We ran r2SCAN on N_i near the SiO2/Si3N4 interface (1.7 Å deep in the amorphous SiO2 measured from interface #1, number of Si bonds 3 for charge +1 e and 2 for charge -3 e) (remark: one site in one model; a metastable level in HSE06; includes a wider rearrangement of the stack; the defect moves or rebonds away from this site; not converged with the cell's size; its depth differs with its charge; the same calculation in HSE06 missed its lab check) and found that its Et − Ev (-1/-2), a-Si3N4 is 1.70 eV and its Et − Ev (-2/-3), a-Si3N4 is 0.49 eV.